First-principles data

According to OFR2, Pt2Ge3 [Pnma, No. 62] has a net moment of 0.0 μB/atom.
According to r2SCAN+rVV10, the (110) surface of La3Ga4Ge4 [P2/m] has a surface energy of 1.0 J/m2.
At the r²SCAN level, CsEuMo2O8 [Pccm] (remark: the magnetic order is undecided) shows a net moment of 0.5 μB/atom.
At the RPBE level, a NaRuAs(001) slab [P4/nmm, No. 129] shows an adsorption energy of C by RPBE of 4.89 eV.